reaction Ta((CH3)3CN)(N(CH3)2)2N* → Ta((CH3)3CN)(N(CH3)2)N* + N(CH3)2* on N-terminated ε-TaN(10-11)
functional: harmonic transition-state theory on optB88-vdW//rev-vdW-DF2
remark: the same calculation in rev-vdW-DF2 missed its lab check on barriers
log10 of the forward rate constant in s⁻¹ (200 °C): 6.8
log10 of the forward rate constant in s⁻¹ (300 °C): 7.6
log10 of the forward rate constant in s⁻¹ (400 °C): 8.1
log10 of the backward rate constant in s⁻¹ (300 °C, per site at unit coverages): 0.4

nickel monosilicide (No. 62), one F atom captured by the Si monovacancy, F coordinated by 3 Ni
functional: r2SCAN
remark: not checked against measurements
binding energy of interstitial F to the vacancy (positive if they attract, without zero-point energy): 2.44 eV
binding energy of interstitial F to the vacancy (positive if they attract, with zero-point energy): 2.46 eV

HfBr4 on the mono-H-terminated diamond(100)-(2×1) surface, one H per dimer atom, adsorbed without dissociation, 0.99/nm²
functional: ωB97M-V//r2SCAN+rVV10
remark: not checked against measurements
adsorption energy (negative if bound): -0.54 eV

conversion of the ring substituent C(CH3)2 to C(CH2)(CH3) in adsorbed cyclo[C(C(CH3)2)CHCHC(CH2)CHCH], with release of H* onto Ru(0001)
functional: RPBE//rev-vdW-DF2
activation barrier from the adsorbed reactant: 0.58 eV
energy of the transition state relative to the gas-phase reactant: -0.96 eV